Calculated properties

1. dissociation of adsorbed NH3 into adsorbed NH2 and H on NH-precovered Ru(0001) (9.8 NH per nm²), in-plane cell area 1.02 nm²: r²SCAN+rVV10//rev-vdW-DF2 (remark: the same calculation in rev-vdW-DF2 missed its lab check on clean surfaces' barriers; the layer rearranges into a higher form than its reference, and a lower one may exist) activation barrier from the adsorbed reactant 1.34 eV, reverse activation barrier from the separately adsorbed products 1.00 eV, energy of the transition state relative to the gas-phase reactant 0.63 eV, energy of the transition state less that on the clean surface, both relative to the gas 0.69 eV
2. reaction Rh(cod)Cp(g) + 69/2 O3(g) → Rh(s) + 13 CO2(g) + 69/2 O2(g) + 17/2 H2O(g), cod: 1,5-cyclooctadiene: RPBE//rev-vdW-DF2 (remark: this method missed its lab check, putting depositions too far uphill) electronic reaction energy -122.10 eV, reaction free energy with each gas at 1 bar (200 °C) -135.92 eV, reaction free energy with each gas at 1 bar (300 °C) -138.93 eV, reaction free energy with each gas at 1 bar (400 °C) -141.86 eV
3. Ge:Ga (Fd-3m, [Ga] = 8.1×10²⁰ cm⁻³, 1.85% of Ge sites), periodic neutral impurities, r2SCAN lattice of the undoped host, spin-orbit coupling neglected, conduction band minimum taken at the L point: LAK on r²SCAN geometries (remark: not checked against measurements) Fermi level below the valence band edge 0.354 eV, Fermi level below the conduction band edge 1.059 eV
4. orthorhombic nickel monosilicide (1 0 1) surface in #62, outer planes as cut: Si/Si/Si/Ni at depths of 0.0/0.7/1.4/1.5 Å, axes: 5.2 × 3.4 × 5.6 Å: RPBE//rev-vdW-DF2 (remark: not checked against measurements) work function 4.8 eV [expt.: NiSi (Pnma): work function = 4.84 eV]
5. neutral Al atom interacting with a neutral Tc atom in vacuum, lowest state found, referenced to the free atoms: scalar-relativistic CCSD(T) (remark: not checked against measurements) interaction energy (1.2 Å apart) 40.43 eV, interaction energy (1.3 Å apart) 25.88 eV, interaction energy (1.4 Å apart) 16.45 eV, interaction energy (1.6 Å apart) 5.873 eV, interaction energy (1.8 Å apart) 1.306 eV, interaction energy (2 Å apart) -0.662 eV
6. ZrO2 + 6.25 at.% Ce (cation basis), orthorhombic Pbca, antipolar, epitaxially strained to the (001) plane of the polar phase at -3% biaxial strain, in its own lowest-energy orientation, single Zr30Ce2O64 SQS: PBEsol (remark: not checked against measurements) shortest edge of the pseudocubic cell 4.925 Å, middle edge of the pseudocubic cell 5.115 Å, longest edge of the pseudocubic cell 5.313 Å
7. fluorinated β-Ga2O3 (010) surface with an F coverage of 11.6 nm⁻², ligand transfer F* + SnCl4 → Cl* + SnFCl3, which hands Cl to a top Ga atom (originally bonded to 3 F and 2 O), surface area of 1.37 nm² per cell: rev-vdW-DF2//r²SCAN+rVV10 (remark: r2SCAN+rVV10 missed its lab check on barriers; a higher saddle may lie on the way; a lower path may exist; the barrier may be largely the molecule's release from another site; the surface is metastable, as it has a lower form) activation barrier (from the adsorbed state) 0.64 eV, transition-state energy (relative to the separated reactants) -0.44 eV, reverse barrier (from the adsorbed products) 0.68 eV, overall barrier (largest rise from any state to a later one, desorption included) 1.06 eV
8. HF + SiH2F2 reaction yielding SiHF3 + H2 in water, 1 molar in pure water, molecules treated as undissociated, explicit solvent omitted: ωB97M-V/SMD//B3LYP-D4 (remark: checked against only a few measurements; the continuum hydrates HF too weakly) Gibbs energy of reaction at 25 °C -117.3 kJ/mol, electronic energy of reaction -113.6 kJ/mol
9. slab of N-terminated rocksalt TaN(111) (7 atomic layers) sandwiched between two C11b WSi2(110) electrodes, lowest layer named first, shared in-plane supercell holding 3:7:3 surface cells, peak strain 3.4%, angle between close-packed rows across the lower interface 19°, across the upper 19°: RPBE (remark: the same calculation in r2SCAN missed its lab check; an idealized interface; a layer is distorted or partly rebuilt; a lower structure may exist) work of adhesion (between the lower WSi2 and the TaN) 1.82 J/m², work of adhesion (between the TaN and the upper WSi2) 0.79 J/m²
10. electron-impact dissociative attachment of MoF3 gas forming MoF2 and F⁻: PBE0-D3(BJ)//ωB97X-D3(BJ) (remark: not checked against measurements) thermochemical threshold energy at 0 K 2.11 eV
11. amorphous SiBCN containing 8 atomic percent hydrogen (modeled as Si28B24N54C8H10), one H2 molecule: r²SCAN on r²SCAN+rVV10 geometries (remark: not checked against measurements; the glass is a bond-switching model; for the intact gas, which may also react with the glass) barrier to permeation (highest point of the easiest path through the glass, relative to the free gas, median over 5 cells) 0.46 eV, barrier to diffusion (highest point of the easiest path through the glass, relative to the lowest site, median over 5 cells) 0.52 eV
12. SiH2F/Mo(110) adsorption system: optB88-vdW//rev-vdW-DF2 (remark: the same calculation in rev-vdW-DF2 missed its lab check) formation energy (against HF(g), SiH4(g) and H2(g)) -3.14 eV